| crystal | space group | functional | formation energy from the elements [eV per atom] |
|---|---|---|---|
| InPtTi | P-62m, No. 189 | MACE-MPA-0 (machine-learned potential) | -0.57 |